Simulation summary

With DFT (r2SCAN), we obtain for orthorhombic LaPtPdAu (Pmmm, #47) an intrinsic resistivity at 300 K of 14.4 μΩ-cm.
Calculations on monoclinic ZrTaTi2Si4 (Pm, #6) with DFT (r2SCAN) yield an intrinsic resistivity at 300 K of 34.1 μΩ-cm.